crystal	symmetry	case	functional	result
Li3SbSe3	R-3, No. 148	-	PBE	atomic volume 23.8 Å³ per atom
PuNi3-type Fe3Th	R-3m, No. 166	Hf substituting for Th (16-fold site), Hf doping level: 16.7%	PBEsol	average DOS within approximately ±0.4 eV of the Fermi level 1.200 states/eV per atom; spin polarization near the Fermi level -35.66 %; cell spin magnetic moment 32.32 μB; largest local spin magnetic moment μ_spin 2.212 μB